Computed values

Q: What does HSE06-D3//r2SCAN+rVV10 give for BuSH adsorbed on amorphous SiO2 with 4.1 OH per nm² (coverage 0.69 × 10¹⁴ cm⁻², molecular state) (remark: the same calculation in r2SCAN+rVV10 missed its lab check; one small patch, and a learned potential made the glass; the surface is metastable, as it has a lower form)?
A: The adsorption energy E$_{ads}$ (negative = exothermic) is -1.03 eV.